{"compound": "monoclinic Sn3CdO4", "space_group": "#12", "method": "rev-vdW-DF2", "mean distance from the Cd site to its 2 nearest neighbours [Å]": 2.317}
{"compound": "monoclinic Cd3Bi2S2Cl8", "space_group": "#12", "method": "PBE+D3(BJ)", "mean distance from the Cd site to its 2 nearest neighbours [Å]": 2.434}
{"compound": "monoclinic Sn5Cd3O8", "space_group": "#8", "method": "rVV10", "mean distance from the Cd site to its 2 nearest neighbours [Å]": 2.352}